Computed values

bare α-quartz SiO2(0001) surface, dangling bonds closed by siloxane bridges, band of the umbrella of CH3 bonded to N (mixed with the antisymmetric deformation of CH3 bonded to N; 2 modes per cell) at the reacting site after the step SiMe3(NMe2) → SiMe3* + NMe2*, 1.4 nm² surface cell; rev-vdW-DF2 (remark: such values missed their lab check in r2SCAN+rVV10; the product may have lower forms); harmonic wavenumber (intensity-weighted mean) 1418 cm-1